Sr2PdAl (R3m), (11-20) slab, d_slab = 17.4 Å by PBEsol => specific surface energy 0.68 J/m2
Cs2TaOCl5 (I4mm), neutral Cs vacancy, calculated in a cell of 36 atoms by r2SCAN => average nearest-neighbor outward relaxation at the defect site 0.064 Å, greatest distance moved by any host atom 0.256 Å
TaWCo3 (Cc) by HSE06 (remark: doubtful: it includes the strain energy of another functional's geometry) => formation energy referenced to the Fdd2 phases of Ta2Co3 and W2Co3 -10.50 meV/atom
ScNbSi (I4/mmm), (100) surface, 5.7 Å film by r2SCAN => average DOS within approximately ±0.2 eV of the Fermi level 0.816 states/eV per atom
LiBeN (P21/c), (001) slab, d_slab = 4.7 Å by HSE06 => average nearest-neighbor distance ⟨d_NN⟩ 1.638 Å, film thickness measured between the outermost atomic centers 4.251 Å, shortest nearest-neighbor distance 1.476 Å
Ba3SrRu4O12 (Pm), Sc incorporated on the Ba sublattice (site 2 of 3), on 1 of 6 sublattice sites by PBEsol (remark: doubtful) => total spin moment m_s of the cell 11.66 μB
CaYTeSe (R3m), (11-20) slab, d_slab = 8.4 Å by PBEsol => specific surface energy 0.84 J/m2
V2Cr3 (I4/mmm) by r2SCAN => average DOS within approximately ±0.4 eV of the Fermi level 0.743 states/eV per atom
TaNbCAs (P-6m2), Si incorporated on the As sublattice (next to 6 Nb), on 1 of 8 sublattice sites by r2SCAN => a 3.332 Å, c 11.85 Å, ⟨d⟩ from the doped site to its 6 NNs 2.647 Å, atomic volume change ΔΩ/Ω_0 -0.381 %
Nb2WSe2S4 (Cm) by rVV10 (remark: doubtful: the cell and its end members may not have kept one structure) => formation energy referenced to the C2/m phases of Nb2WSe6 and Nb2WS6 2.772 meV/atom
CaNiSi2 (Cmcm), (001) surface, 3.9 Å film by mBEEF => work function Φ 3.81 eV
Zr2CrWTa4C8 (P-1) by PBEsol (remark: doubtful: it relaxed to a cell whose proportions differ from the given one's by over 8%) => cell volume per atom 11.0 A^3/atom
Sr4SnO6 (R-3c) by PBEsol => electron effective mass 0.34 m_0
K2CdSiTe4 (I-42m) by HSE06 => calculated energy band gap 1.92 eV
AlB2 (P6/mmm), Cu incorporated on the Al sublattice, on 1 of 8 sublattice sites by r2SCAN => average DOS within approximately ±0.4 eV of the Fermi level 0.114 states/eV per atom
rock-salt CaO (Fm-3m), Sn substituting for Ca, 1 in 16 by SevenNet-0 (machine-learned potential) => substitution energy 4.48 eV